| compound | symmetry | system | functional | remark | result |
|---|---|---|---|---|---|
| amorphous 1:4:1 indium-gallium-zinc oxide | - | O atom (neighbours Ga at 1.84 Å (which has 3 O), Ga at 2.11 Å (4 O), Ga at 2.16 Å (6 O), Ga at 2.19 Å (5 O); 2.23 Å from the defect) at an O vacancy holding one H (charge -1; as H on metal; the missing O was bonded to 1 In and 3 Ga; nearest metals Ga at 1.8 Å, Ga at 2.0 Å, In at 2.5 Å, Ga at 2.5 Å and Ga at 3.1 Å) | LAK ΔSCF on r2SCAN geometries | not checked against measurements; a learned potential made the glass; metals trap two of the electrons, and in HSE06 such forms are almost never as stable as charge +1; without the cell's charged background, about 0.2 eV higher per unit of positive charge | core-level O 1s binding-energy shift (relative to its element's mean in the defect-free film) -0.59 eV |
| an O dangling bond (backed by one Al) with F in place of the O near the interface of amorphous Al2O3 on monolayer WSe2 | - | 1.0 Å into the amorphous Al2O3 from interface 2 | r2SCAN+rVV10 | one site in one model; shallow levels aren't counted | stable charge across the gap of monolayer WSe2 0.00 e |
| dimerized Ge(100)-(2×1) with one terminal Ge-Br bond per dimer atom | - | etch step (*Ge)GeBr3 → *GeBr + GeBr2(g) (GeBr2 leaving; once the site has reacted with 2 Br2), A_cell = 1.28 nm² | HSE06-D3(BJ)//r2SCAN+rVV10 | not checked against measurements; includes the strain of a crowded layer; may include the relief of strain in an etched pit; other bonds change too | reaction energy (to the adsorbed products, before desorption) -0.59 eV |
| Si–Ge bond cleavage in Si(GeH3)(OH)2-GeH3 (a cluster model of SiGe) by HF2⁻ in aqueous solution | - | 2 extra explicit H2O, [etchant] = 1 M, associative pathway | ωB97M-V/C-PCM//B3LYP-D4 | this method missed its lab check; ωB97M-V's barriers for Ge and SiGe are far above those from measured etch rates | Gibbs energy barrier at 25 °C (largest rise from the reactants or any minimum reached first) 45.5 kJ/mol; log10 of the Eyring rate per bond in s⁻¹ (25 °C, 1 mol/L of etchant) 4.8 |
| monoclinic HfO2 | P21/c | Lu on Hf's site next to Lu on Hf's site, net spin 0 μB at charge 0 and 1 μB at charge -1, in a metastable form at charge -1 | DFT-r2SCAN | one charge is never the lowest (negative U); this method missed its lab check | transition level above valence band (0/-1) 0.43 eV; transition level below conduction band (0/-1) 4.16 eV |
| BaSnO3 with the perovskite structure | - | (110) film at 0% biaxial strain, space group Pm-3m, pseudocubic axes a ≤ b | r2SCAN+rVV10 | this method missed its lab check; r2SCAN+rVV10 missed a lab check of how strain shifts anatase's soft mode | soft-mode share of the ionic permittivity along a 0.33; soft-mode share of the ionic permittivity along b 0.33 |
| reaction CO* → C* + O* on Al-terminated RuAl(100) precovered with 11.2 CO per nm² | - | slab cell with a surface area of 1.07 nm² | harmonic transition-state theory on r2SCAN+rVV10//rev-vdW-DF2 | the same calculation in rev-vdW-DF2 missed its lab check on clean surfaces' barriers; the surface itself rearranges | log10 of the forward rate constant in s⁻¹ (200 °C) -11.1; log10 of the forward rate constant in s⁻¹ (300 °C) -7.6; log10 of the forward rate constant in s⁻¹ (400 °C) -5.2; log10 of the reaction probability per collision from the gas (300 °C, if the layer doesn't block it) -20.4 |
| clean RuO2(110) surface | - | ordered monolayer of the carboxylic acid C5H10O2 (R-COOH → RCOO* + H*, R = butyl, H* on a surface anion), molecular coverage 3.4 nm⁻², 2 per periodic cell | rev-vdW-DF2 | r2SCAN+rVV10's magnetism here may be an artefact; without spin, though the layer may be magnetic | number of gauche bonds in the tails 0 per cell; mean number of bonds to the surface 1.5 per molecule; mean bond length from the molecule's O to the surface's Ru 2.08 Å |
| θ-Al2O3 | No. 12 | substitutional Hf on the Al site complexed with a vacant O site, most stable geometry for each charge state | DFT-HSE06 | not checked against measurements | transition level above valence band (0/-1) 5.65 eV; pressure coefficient of the transition level's height above the valence band (0/-1) 10 meV/GPa; pressure coefficient of the transition level's depth below the conduction band (0/-1) 35 meV/GPa |
| amorphous-phase InGaZnO4 | - | reaction Ga-O + CH3OH → Ga-OCH3 + H-O of one molecule with one Ga-O bond, at one 1.85 Å bond picked as typical, with the attacked Ga bonded to 4 O, and the leaving O to 1 Ga, 1 Zn and 1 In at angles of 112° and 119° to the bond, in the product | r2SCAN+rVV10 | a learned potential made the glass; other bonds change too; the molecule falls apart with no barrier; the attacked bond doesn't fully break | distance from the attacked Ga to the leaving O 1.91 Å; distance from the attacked Ga to the molecule's O 2.05 Å; distance from the molecule's O to the transferred H 2.20 Å; distance from the leaving O to the transferred H 0.98 Å |
| OH⁻-mediated Si–N bond breaking in the SiF3-NHSi(NH2)3 cluster model of silicon nitride in water | - | 3 extra explicit H2O, [etchant] = 1 M, associative pathway | ωB97M-V/SMD//B3LYP-D4 | this method missed its lab check | electronic energy of the third intermediate relative to the separated reactants (adduct) -108.3 kJ/mol; electronic energy of the fourth transition state relative to the separated reactants (Si-N breaks) -106.9 kJ/mol; electronic energy of the product complex relative to the separated reactants -178.6 kJ/mol |
| amorphous GeS2 | - | reaction Ge-S + H2S → Ge-SH + H-S of one molecule with one Ge-S bond, at one 2.14 Å bond picked for a low transition state, with the attacked Ge bonded to 3 S, and the leaving S to 2 Ge at an angle of 100° to the bond | r2SCAN+rVV10 | barely checked against measurements; a learned potential made the glass; probably about 0.2 eV too low, to judge by coupled cluster on molecules; the attacked bond doesn't fully break | transition-state energy (relative to the free gas and the empty glass) -0.24 eV; activation barrier (from the molecule's lowest state beside the bond) 0.88 eV |
| transition state of the gas-phase protolysis NiCp2 + PH3 → Ni(PH2)Cp + CpH | - | triplet pathway | ωB97X-D3(BJ) | - | magnitude of the imaginary frequency 1190 cm-1; total Hirshfeld charge on the first reactant's atoms 0.01 e; net spin population on the first reactant's atoms 1.85 |
| ordered GeSe0.25S0.75 | No. 2 | substitutional O on the Se site, ordered alloy | DD-RSH-CAM | - | distance from the O atom to its nearest neighbour, Ge (charge 0) 1.96 Å; displacement of the O atom from the lattice site (charge 0) 0.64 Å |
| gaseous MoO2Cl(OEt) | - | name: chloro(ethoxo)dioxomolybdenum | G0W0@ωB97X-D3(BJ)//ωB97X-D3(BJ) | not checked against measurements | binding energy of occupied level 7 (counted from the highest, with levels of like energy grouped) 14.6 eV; binding energy of occupied level 8 (counted from the highest, with levels of like energy grouped) 14.7 eV; binding energy of occupied level 9 (counted from the highest, with levels of like energy grouped) 15.0 eV; binding energy of occupied level 10 (counted from the highest, with levels of like energy grouped) 15.8 eV; binding energy of occupied level 11 (counted from the highest, with levels of like energy grouped) 17.1 eV; binding energy of occupied level 12 (counted from the highest, with levels of like energy grouped) 21.4 eV |
| HfO2 with the monoclinic P21/c structure and dual cation substitution by Al (9.38%) and V (9.38%) | - | relaxed lattice parameters and positions (zero stress), one Hf26Al3V3O64 SQS, no configurational averaging | DFT (LDA) | not checked against measurements | mean optical permittivity 5.29 |
| VN | No. 187 | vacancy-assisted In migration, substitutional on the V site, paired with a V vacancy, chemical potentials limited by the elemental phases or spontaneous vacancy formation, competing compounds neglected | PBEsol on r2SCAN geometries | the same calculation in r2SCAN missed its lab check; a structure wasn't relaxed in its final electronic state; diffusion in real samples may be far faster | activation energy of diffusion with equilibrium vacancies (V-rich) 6.84 eV; activation energy of diffusion with equilibrium vacancies (N-rich) 4.09 eV |
| Al(C2H5)3_ad → Al(C2H5)2_ad + C2H5_ad on I-precovered Al3Ta(110) (Al-term., 5.0 I_ad/nm²) | - | slab cell with a surface area of 1.4 nm² | harmonic transition-state theory on RPBE//rev-vdW-DF2 | the saddle has no imaginary mode on a rigid slab; any barrier to entering the layer is left out; may be too fast, as any rise to the separated fragments isn't counted | log10 of the reaction probability per collision from the gas (300 °C, if the layer doesn't block it) -16.2 |
| Al3Hf | No. 139 | free-standing [110] NW (diameter 0.79 nm), Al3Ti-type (D022), 16 atoms per axial period, composition Al12Hf4 | PBEsol on rescaled r2SCAN geometries | not checked against measurements; run without spin, though it may be magnetic | excess energy over the bulk crystal (0 K) 1.009 eV/atom; excess energy per nominal surface area (0 K) 1.88 J/m² |
| diamond cubic Si | Fd-3m | Au on Si's site next to In on Si's site, in its lowest form at each charge | DD-r2SCAN | - | lowest principal value of the elastic dipole (positive if it expands the crystal) (charge +1, Fermi level at the valence band top) 3.4 eV; middle principal value of the elastic dipole (positive if it expands the crystal) (charge +1, Fermi level at the valence band top) 7.1 eV; highest principal value of the elastic dipole (positive if it expands the crystal) (charge +1, Fermi level at the valence band top) 15.2 eV |
| Si3Ge (P-4m2) with As on 1.04% of the Si sites (3.8×10²⁰ cm⁻³) | - | ordered alloy, periodic array of neutral dopants, site beside 2 Si and 2 Ge, at the undoped r2SCAN lattice, site symmetry mm2, no spin-orbit coupling | DFT-r2SCAN | the same calculation in HSE06 missed its lab check; another form is close in energy, and other methods may prefer it; the sampled k-points may miss some valleys | Fermi level above the valence band edge 0.836 eV; optical effective mass of the electrons 0.441 m_e; unscreened plasma energy 1.08 eV |
| RuSi | No. 221 | substitutional Ta on the Si site, chemical-potential range limited by precipitation of the pure elements or by vacancies forming spontaneously, without other compounds as competing phases | DFT-r2SCAN | not checked against measurements; may not be converged with the cell's size | solution energy (Ru-rich, Ta from bulk Ta) 0.47 eV; solution energy (Si-rich, Ta from bulk Ta) 0.74 eV |
| beta-Ga2O3 | C2/m | Rh on Ga's site, on the Ga site with 6 O neighbours at a mean 2.00 Å, net spin 2 μB at charge +2 and 1 μB at charge +1 | DFT-HSE06 | such values missed their lab check | relaxation energy (charge +2, from the geometry of charge +1) 0.68 eV; Huang Rhys factor (charge +2, from the geometry of charge +1) 14; effective phonon energy (charge +2, along the +2/+1 configuration coordinate) 39 meV; relaxation energy (charge +1, from the geometry of charge +2) 0.73 eV; Huang Rhys factor (charge +1, from the geometry of charge +2) 14; effective phonon energy (charge +1, along the +2/+1 configuration coordinate) 41 meV |
| R3m phase of InGaZnO4 with tungsten impurities occupying 4% of the gallium lattice sites (4.9×10²⁰ per cm³) | - | Ga and Zn on distinct layers, neutral supercell dopants, host r2SCAN lattice constants, 3m site symmetry, SOC neglected | LAK on r2SCAN geometries | not checked against measurements; another form is close in energy, and other methods may prefer it | dopant scattering potential for electrons (rms matrix element times cell volume, between states 0.50 Å⁻¹ apart and 0.80 eV from the band edge) 8 eV Å³ |
| Si3H8* dissociation to SiH3SiHSiH3* and H* on the Ni/Si-terminated NiSi(111) surface at a preadsorbed CO coverage of 8.6 nm⁻² | - | slab cell with a surface area of 1.16 nm² | RPBE//rev-vdW-DF2 | the surface itself rearranges; the barrier may be too high, as the path starts above the reactants' lowest state; the layer rearranges into a higher form than its reference, and a lower one may exist; the reactant is unbound in this method, so this means little | activation barrier from the adsorbed reactant 2.68 eV |
| beta-PbF2 (111) | - | top Pb atom (originally bonded to 7 F) carrying 2 acac (the surface has 2 F fewer), 1.35 nm² slab cell | r2SCAN+rVV10 | a state may be metastable | Bader charge of the Pb atom 1.59 e; total Bader charge of the ligands -1.56 e; outward displacement of the Pb atom 0.04 Å; length of the Pb atom's shortest bond to the surface 2.38 Å; number of the Pb atom's remaining bonds to the surface 2 |
| cyclo[CH2CH2CH2CHCH2CH2CHCH] adsorbed on Al/Cu-terminated θ-CuAl2(101) | - | - | rev-vdW-DF2 | this method missed its lab check | formation energy (against CH4(g) and H2(g)) 6.65 eV |
| one helium atom on suspended defect-free monolayer 1H-MoTe2 | - | - | transition-state theory on HSE06-D3(BJ) on r2SCAN+rVV10 geometries | not checked against measurements; rough, by a factor of ten or more; no tunnelling | log10 of the rate of crossing the barrier through the sheet in s⁻¹ (per opening, from the gas at 1 bar, 25 °C) -57.2; log10 of the rate of crossing the barrier through the sheet in s⁻¹ (per opening, from the gas at 1 bar, 400 °C) -21.5 |
| GaN | - | substitutional F on the N site complexed with substitutional Mg on the Ga site, charge 0, spin 1/2, about C1 symmetry, nucleus: F with 1 Mg at 1.99 Å and 2 Ga at 2.02 to 2.03 Å, part of the defect, 2.69 Å from the atom with the most spin | DFT-HSE06 | this charge is never the stable one; in a test radical the isotropic part was over 25% off the all-electron value | isotropic ¹⁹F hyperfine coupling a 1210 MHz; axial ¹⁹F hyperfine coupling b (A∥ = a + 2b) 92.4 MHz |
| the aqueous oxidation of the Ge-H bond of GeH(SiH3)2-H (a cluster model of SiGe) by ClO⁻ | - | 3 further explicit waters, etchant at 1 mol/L, one-step oxidation | LC-ωPBE-D3(BJ)/SMD//B3LYP-D4 | this method missed its lab check | Gibbs energy of the reactant complex relative to the separated reactants (25 °C) 32.0 kJ/mol; Gibbs energy of the transition state relative to the separated reactants (Ge-O forms, H-O forms, Ge-H breaks and O-Cl breaks, 25 °C) 153.6 kJ/mol; Gibbs energy of the product complex relative to the separated reactants (25 °C) -304.7 kJ/mol |
| the reaction CH2OH* → CHOH* + H* on Si-terminated ZrSi2(021) (axes c < a < b) | - | - | harmonic transition-state theory on optB88-vdW//rev-vdW-DF2 | the same calculation in rev-vdW-DF2 missed its lab check on barriers | log10 of the forward rate constant in s⁻¹ (200 °C) 1.1; log10 of the forward rate constant in s⁻¹ (300 °C) 3.1; log10 of the forward rate constant in s⁻¹ (400 °C) 4.5; log10 of the backward rate constant in s⁻¹ (300 °C, per site at unit coverages) 6.2 |
| Al3Sc | No. 221 | vacancy-assisted Sb migration, on the Al sublattice, in a pair with one Al vacancy | DFT-r2SCAN | not checked against measurements; activation energies built on it missed their lab check | migration barrier (in all three dimensions) 1.23 eV; top of the highest hop in which the guest moves (above the lowest guest-vacancy pair) 1.03 eV |